First-principles data

In₂AlGaSe₆ in P1, at the lattice parameters of In₂AlGaS₆ by PBE0@PBE => calculated E_g (direct) 2.212 eV